First-principles data

* Hg2ZnF6 (R-3): DFT-HSE06 theoretical E$_{gap}$ 3.74 eV
* MnFe2TcO6 (R3): DFT-HSE06 HSE06 band gap 2.04 eV
* Ho$_{3}$Pd$_{8}$Sb$_{4}$ (Pm-3m, no. 221): DFT-r2SCAN (remark: 4f moments left out) magnetization M 0.00 μB per atom
* CuMoO$_{4}$-III: DFT-r2SCAN theoretical E$_{gap}$ 1.24 eV
* NaV$_{2}$F$_{6}$ (Pc, no. 7): r2SCAN+U average volume per atom 13.1 Å3/atom
* LiAg2I3 (Cmme): r2SCAN+rVV10 ΔH$_{f}$ -0.61 eV/atom
* WMoO6 (P1): DFT-r2SCAN ΔH$_{f}$ -2.17 eV/atom
* K$_{8}$Cu$_{3}$O$_{8}$ (C2/m, no. 12): DFT-r2SCAN density ρ 2.73 g/cm³, decomposition energy (negative if stable) 87 meV/atom, cohesive energy 3.29 eV/atom
* BeSO$_{4}$ (I-4, no. 82): G0W0 with the Bethe-Salpeter equation (from r2SCAN) G0W0-BSE energy of the first direct exciton 9.66 eV, theoretical binding energy of the exciton associated with the optical gap 1.65 eV
* AgF2 (Pna21): DFT-r2SCAN density ρ 5.71 g/cm³, decomposition energy (negative if stable) 9 meV/atom, cohesive energy 2.86 eV/atom; vs measured: AgF2 (orthorhombic, Pbca): density 5.942 g/cm³
* rutile PdF$_{2}$: PBE0 theoretical direct band gap 4.00 eV, density ρ 5.63 g/cm³; vs measured: density 5.8 g/cm³ (tetragonal)
* Rb$_{2}$CrCl$_{5}$ (P4/mmm, no. 123): DFT-r2SCAN magnetization μ_0M (r2SCAN) 0.00 T
* KTi4CO4 (R-3m, rhombohedral), non-spin-polarized: DFT-r2SCAN ΔH$_{f}$ -2.29 eV/atom
* PbLuO2F (Pnma): r2SCAN+rVV10 average volume per atom 15.6 Å3/atom
* RuWBr$_{6}$ (P-31m, no. 162): r2SCAN+U+rVV10 density ρ 5.74 g/cm³, decomposition energy (negative if stable) 5 meV/atom, DOS at E$_{F}$ 0.36 per eV per atom
* KSrCoF$_{6}$ (Cm, no. 8): r2SCAN+U density ρ 4.19 g/cm³, decomposition energy (negative if stable) 46 meV/atom